## hydroxylated (-111) surface of monoclinic HfO2, bearing 2.3 terminal and 2.3 bridging OH groups per square nanometre, reaction O-H* + O-Hf(NEt2)3* → (O)2Hf(NEt2)2* + HNEt2 (later ligand exchange; following O-H* + Hf(NEt2)4 → O-Hf(NEt2)3* + HNEt2; the grafted Hf is bonded to two O of the surface), 1.31 nm² simulation cell
HSE06-D3(BJ)//r²SCAN+rVV10 results
remark: r2SCAN+rVV10 missed its lab check on barriers; a higher saddle may lie on the way; the path ends above the lowest product, and the step's own rise may be far lower
overall barrier (largest rise from any state to a later one, desorption included): 1.25 eV